DFT results

Calculations on MgHgS2 (space group Cm) with hybrid DFT (HSE06) yield a smallest first-neighbour distance of mercury of 2.561 Å and a distance from Hg to its farthest first-shell neighbor of 2.570 Å. Calculations on HgPb2Sn3Te6 (space group C2/m, #12) with DFT (r2SCAN) yield a smallest first-neighbour distance of mercury of 3.152 Å and a distance from Hg to its farthest first-shell neighbor of 3.294 Å. With r2SCAN+rVV10, we obtain for mercury(II) cyanamide (space group P2_1/c, #14) a smallest first-neighbour distance of mercury of 2.106 Å and a distance from Hg to its farthest first-shell neighbor of 2.114 Å. Calculations on MnHgF2 (space group C2/m) with DFT-PBEsol yield a smallest first-neighbour distance of mercury of 3.300 Å and a distance from Hg to its farthest first-shell neighbor of 3.568 Å. With hybrid DFT (HSE06), we obtain for Hg2MgTe6Zn3 (space group C2, #5) a smallest first-neighbour distance of mercury of 2.825 Å and a distance from Hg to its farthest first-shell neighbor of 2.834 Å.